DFT results

rhombohedral Sb (R-3m), neutral Sb vacancy, 32-atom cell, from the pure elements by MACE-MPA-0 (machine-learned potential) (remark: doubtful: it relaxed to a cell whose proportions differ from the given one's by over 8%) -> ΔE_f 1.11 eV [observed: Sb (rhombohedral, R-3m): vacancy formation energy = 1.4 eV]
cubic GaN, neutral native N interstitial, nitrogen-rich, 32 atoms/cell by PBE+D3(BJ) (remark: doubtful: it includes the strain energy of another functional's geometry) -> ΔE_f 5.13 eV
IrRh2Al3 (Cmmm), neutral Al-on-Ir antisite defect, 24-atom simulation cell, with respect to the elemental phases by LDA -> ΔE_f 2.29 eV
HfTaC2 (R-3m), neutral Ta vacancy, 28-atom simulation cell, with respect to the elemental phases by r²SCAN -> ΔE_f 6.08 eV
SnO, neutral Sn vacancy in a sheet, oxygen-rich, 36 atoms/cell by r²SCAN (remark: doubtful: it includes the strain energy of another functional's geometry) -> ΔE_f 0.62 eV
PdNiGe (P4/nmm), neutral Ni-on-Pd antisite defect, 24-atom simulation cell, with respect to the elemental phases by PET-OMat-S (machine-learned potential) -> ΔE_f 0.75 eV
TaMoS2Se2 (P-6m2), neutral Se-on-S antisite defect, 24-atom simulation cell, with respect to the elemental phases by rev-vdW-DF2 (remark: doubtful: it includes the strain energy of another functional's geometry) -> ΔE_f 0.78 eV
Li4NI (R-3m), neutral Li vacancy (6-fold site), 24-atom simulation cell, with respect to the elemental phases by PBE -> ΔE_f 1.11 eV
Fe4CoNi3 (Cmmm), neutral Ni vacancy (next to 2 Co, 8 Fe and 2 Ni), 32-atom simulation cell, with respect to the elemental phases by r²SCAN (remark: doubtful: it includes the strain energy of another functional's geometry) -> ΔE_f 1.97 eV
SnSi4C3Ge2 (P3m1), neutral Ge vacancy (4-fold site), 30-atom simulation cell, with respect to the elemental phases by r²SCAN (remark: doubtful) -> ΔE_f 0.59 eV
CdZn2S2Se (Imm2), neutral Zn-on-Cd antisite defect, 30-atom simulation cell, with respect to the elemental phases by PBE+D3 (remark: doubtful: it includes the strain energy of another functional's geometry) -> ΔE_f -0.34 eV
Ba2LaTaO6 (C2/m), neutral O vacancy (4-fold site), 30-atom simulation cell, with respect to the elemental phases by PBEsol -> ΔE_f 6.50 eV
2H graphite (C), neutral Li at an interstitial site, 48-atom simulation cell, with respect to the elemental phases by rVV10 (remark: doubtful) -> ΔE_f 0.12 eV
Zn2SSe (P-4m2), neutral Zn vacancy, (001) biaxial strain ε = -0.8%, 32-atom cell, relative to the pure elements by MACE-MPA-0 (machine-learned potential) -> ΔE_f 2.62 eV
AlCu (P-6m2), neutral Cu vacancy, copper-rich, 36 atoms/cell by PBE -> ΔE_f 0.57 eV
YSc2AlN4 (R3m), neutral Sc vacancy (site 2 of 2), 32-atom simulation cell, with respect to the elemental phases by PBEsol -> ΔE_f 9.66 eV